Computed values

Calculations on cubic MgFe4As12 [Im-3] with DFT-r2SCAN yield an atomic volume of 16.9 Å³/atom.

Calculations on trigonal K3Pb2PaO6 [P-3m1] with DFT-r2SCAN yield an atomic volume of 19.6 Å³/atom.